Calculated properties

[RPBE//r²SCAN+rVV10] bare Cu(111), reaction Mo(PhEt)2 → C16H19Mo* + H* (by C-H scission; Mo(PhEt)2 = bis(ethylbenzene)molybdenum), 1.48 nm² cell (remark: r2SCAN+rVV10 missed its lab check on barriers; a structure isn't fully relaxed; the path was followed in a higher electronic state; the saddle may be that of another motion): apparent barrier (transition state vs. separated reactants) = 2.24 eV
[HSE06-D3(BJ)//r²SCAN+rVV10] OH-terminated amorphous SiO₂ (4.1 OH nm⁻²), reaction O-H* + Mo(MeCp)(CO)2(NO) → O-Mo(CO)2(NO)* + MeCpH (Mo(MeCp)(CO)2(NO) = dicarbonyl(methylcyclopentadienyl)(nitrosyl)molybdenum) at a full inhibitor layer of acetic acid (bound by AcOH + OH* → C2H3O2* + H2O; 3.4 per nm²), lateral cell area: 1.45 nm² (remark: not checked against measurements; one patch of a glass that a learned potential made; the slab has a lower form): apparent barrier (transition state vs. separated reactants) = 1.96 eV, activation energy from the adsorbed state = 2.72 eV, ΔETS, inhibited minus uninhibited surface, each at its best site = 1.42 eV, reaction energy with the products still adsorbed, referenced to the separated reactants = 0.39 eV, ΔE_rxn (separated reactants → separated products) = 1.00 eV
[rev-vdW-DF2//r²SCAN+rVV10] bare TiN(100) slab, reaction CCTBA → Co2(CO)5(C6H10)* + CO* (CCTBA = dicobalt hexacarbonyl tert-butylacetylene) at a full inhibitor layer of aniline (bound by aniline → C6H6N* + ½ H2; 4.5 per nm²), lateral cell area: 1.78 nm² (remark: not checked against measurements; from a constrained structure, not a true saddle): apparent barrier (transition state vs. separated reactants) = 4.90 eV, activation energy from the adsorbed state = 5.44 eV, ΔETS, inhibited minus uninhibited surface, each at its best site = 6.29 eV
[rev-vdW-DF2//r²SCAN+rVV10] OH-terminated amorphous HfO₂ (6.7 OH nm⁻²), reaction O-H* + HfCp(NMe2)3 → O-Hf(C5H5)(NMe2)2* + HNMe2 (HfCp(NMe2)3 = (cyclopentadienyl)tris(dimethylamido)hafnium) at a full inhibitor layer of 1,2,4-triazole (bound by triazole + OH* → C2H2N3* + H2O; 4.2 per nm²), lateral cell area: 1.19 nm² (remark: not checked against measurements; a surface atom is drawn up, over an unknown barrier; from a constrained structure, not a true saddle; one patch of a glass that a learned potential made): apparent barrier (transition state vs. separated reactants) = 1.63 eV, activation energy from the adsorbed state = 2.43 eV, ΔETS, inhibited minus uninhibited surface, each at its best site = 3.03 eV
[r²SCAN+rVV10] bare Ru(0001), reaction Ru(tmm)(CO)3 → C7H5O3Ru* + H* (by C-H scission; Ru(tmm)(CO)3 = tricarbonyl(trimethylenemethane)ruthenium) at a full inhibitor layer of 1,2-ethanedithiol (bound by ethanedithiol → C2H5S2* + ½ H2; 3.2 per nm²), 1.57 nm² cell (remark: not checked against measurements): apparent barrier (transition state vs. separated reactants) = 0.72 eV, activation energy from the adsorbed state = 1.20 eV, ΔETS, inhibited minus uninhibited surface, each at its best site = 4.35 eV, reaction energy with the products still adsorbed, referenced to the separated reactants = 0.22 eV
[rev-vdW-DF2//r²SCAN+rVV10] clean W(110) surface, reaction HfCp(NMe2)3 → C11H22HfN3* + H* (by C-H scission; HfCp(NMe2)3 = (cyclopentadienyl)tris(dimethylamido)hafnium) at a full inhibitor layer of butanethiol (bound by BuSH → C4H9S* + ½ H2; 6.1 per nm²), lateral cell area: 1.48 nm² (remark: not checked against measurements; from a constrained structure, not a true saddle): apparent barrier (transition state vs. separated reactants) = 8.51 eV, activation energy from the adsorbed state = 8.98 eV, ΔETS, inhibited minus uninhibited surface, each at its best site = 11.18 eV